Computed values

According to ωB97M-V/C-PCM//B3LYP-D4, the aqueous cleavage of the Ge-S bond of GeH2(OH)-SGeH3 (a cluster model of GeS2) by water (3 further explicit waters, in pure water, an alternative to the lowest path found, direct path with no adduct) (remark: this method missed its lab check) has a Gibbs energy barrier at 25 °C (largest rise from the reactants or any minimum reached first) of 107.4 kJ/mol.

At the ωB97M-V/C-PCM//B3LYP-D4 level, the aqueous cleavage of the Si-O bond of Si(OH)2-O in the ring Si(OH)2O(SiH2O) (a cluster model of strained SiO2) by HF with H3O⁺ (associative route in 1 M pre-associated etchant with 3 extra explicit solvent waters) (remark: this method missed its lab check) shows a Gibbs energy barrier at 25 °C (largest rise from the reactants or any minimum reached first) of 38.5 kJ/mol and a log10 of the Eyring rate per bond in s⁻¹ (25 °C, 1 mol/L of preassociated etchant) of 6.0.